HSE06 ΔSCF on r2SCAN geometries predicts that a Ga atom (neighbours O at 1.83, 1.88 and 1.89 Å; H at 1.64 Å; nearest metal In at 3.08 Å; 1.64 Å from the defect) at an O vacancy holding two H (charge +2; as one H on metal and a hydroxyl; the missing O was bonded to 2 In and 2 Ga; nearest metals Ga at 1.7 Å, In at 2.3 Å, In at 2.4 Å, Ga at 2.6 Å and In at 3.5 Å) in amorphous In-Ga-Zn oxide (In:Ga:Zn = 3:2:1) (remark: not checked against measurements; a learned potential made the glass; without the cell's charged background, about 0.2 eV higher per unit of positive charge) has a Ga 2p XPS binding energy shift vs. the mean over Ga atoms in the defect-free film of 0.29 eV.

HSE06 ΔSCF on r2SCAN geometries predicts that a Ga atom (with a share of the trapped electrons; neighbours O at 1.86 and 1.94 Å; H at 1.59 Å; nearest metal Zn at 2.39 Å; 1.39 Å from the defect) at an O vacancy with one H 2.4 Å away (charge -1; as H on metal; the missing O was bonded to 1 Ga and 2 Zn; the metals nearest to the vacant site are Ga at 1.4 Å, Zn at 1.6 Å, Zn at 1.7 Å, Ga at 3.3 Å and Ga at 3.4 Å) in amorphous Ga-Zn oxide (Ga:Zn = 1:1) (remark: not checked against measurements; a learned potential made the glass; metals trap two of the electrons; without the cell's charged background, about 0.2 eV higher per unit of positive charge) has a Ga 2p XPS binding energy shift vs. the mean over Ga atoms in the defect-free film of -0.25 eV.

r2SCAN ΔSCF gives a Ga atom (with a share of the trapped electrons; neighbours O at 1.85, 1.93 and 2.02 Å; nearest metal Ga at 2.47 Å; 1.75 Å from the defect) at an O vacancy holding one H (charge -1; as H on metal; the missing O was bonded to 2 Ga; nearest metals Ga at 1.4 Å, Ga at 1.7 Å, Ga at 2.6 Å, In at 2.9 Å and In at 3.5 Å) in amorphous In-Ga oxide (In:Ga = 1:2) (remark: not checked against measurements; a learned potential made the glass; metals trap two of the electrons, and in HSE06 such forms are almost never as stable as charge +1; without the cell's charged background, about 0.2 eV higher per unit of positive charge) a Ga 2p XPS binding energy shift vs. the mean over Ga atoms in the defect-free film of -0.52 eV.

r2SCAN ΔSCF on HSE06 geometries predicts that a Ga atom (bonded to 5 O at 1.85 to 2.09 Å; 2.2 Å from the defect's centre; 3.2 Å into the amorphous InGaZnO4 from the interface) at interstitial H (charge +1; 1.0 Å into the amorphous InGaZnO4 from the interface) in a stack of amorphous HfO2 on amorphous InGaZnO4 (remark: atoms' shifts narrowly missed their lab check; one small model of the interface) has a Ga 2p BE shift (reference: mean peak position inside the amorphous InGaZnO$_{4}$, defect absent) of 0.13 eV.